First-principles data

tetragonal Ge1 O4 Sn1 (100) surface (I$\bar{4}$m2, tetragonal), 5.9 Å film | HSE06@PBE | calculated smallest direct gap: 3.245 eV